At the HSE06-D3(BJ)//r2SCAN+rVV10 with a ωB97M-V cluster correction level, the reaction O-Si(SiCl3)Cl2* + H2O → O-SiCl2(OH)* + SiHCl3 (co-reactant's ligand exchange; following O-H* + Si2Cl6 → O-Si(SiCl3)Cl2* + HCl; the grafted Si is bonded to one O of the surface; SiCl3 = trichlorosilyl) on α-cristobalite SiO2(101) with 4.9 single silanols per nm² (1.63 nm² cell) (remark: r2SCAN+rVV10 missed its lab check on barriers; a higher saddle may lie on the way; other bonds change too) shows a reaction barrier with respect to the adsorbed initial state of 1.79 eV, a ΔETS (vs. separated reactants) of 1.11 eV and a back-reaction barrier from the surface-bound products of 2.61 eV.